DFT results

[r2SCAN] (312) AgCuHgSnTe4 surface (space group I-4, No. 82): specific surface energy = 0.34 J/m²
[r2SCAN] (112) TiVFe6 surface (space group P4/mmm, No. 123): specific surface energy = 2.46 J/m²
[r²SCAN+rVV10] (01-11) TaVC surface (space group P3m1, No. 156): specific surface energy = 2.89 J/m²
[r2SCAN] NiRhB (space group Pnma), (201) surface, no spin: specific surface energy = 2.41 J/m²
[r2SCAN] (105) Ni4Sn surface (space group Imma, No. 74): specific surface energy = 1.63 J/m²
[r²SCAN+rVV10] Al2SiTe (space group Pna21), (010) surface: specific surface energy = 0.76 J/m²
[r²SCAN+rVV10] La3BiO (space group Pm-3m), (100) surface: specific surface energy = 0.84 J/m²
[r2SCAN] (11-1) CaLaMgTaO6 surface (space group P2_1, No. 4): specific surface energy = 1.47 J/m²
[r2SCAN] (103) Ag2CdSnTe4 surface (space group I-4, No. 82): specific surface energy = 0.33 J/m²
[r²SCAN+rVV10] Bi2ScS4Br (space group P21/m), (101) surface: specific surface energy = 0.25 J/m²
[r2SCAN] MnPt5 (space group Cmmm), (151) surface: specific surface energy = 2.01 J/m²
[r2SCAN] LiTa3O8 (space group C2/c), (22-1) surface: specific surface energy = 1.02 J/m²
[r²SCAN+rVV10] (100) RbHoBr4 surface (space group C2/c, No. 15): specific surface energy = 0.10 J/m²
[r2SCAN] (112) Fe9ZnGe2 surface (space group P4/mmm, No. 123): specific surface energy = 2.01 J/m²
[r2SCAN] (114) TaMn3Ni12 surface (space group P4/mmm, No. 123): specific surface energy = 2.26 J/m²
[r2SCAN] RhCuB (space group Fdd2), (331) surface: specific surface energy = 1.85 J/m²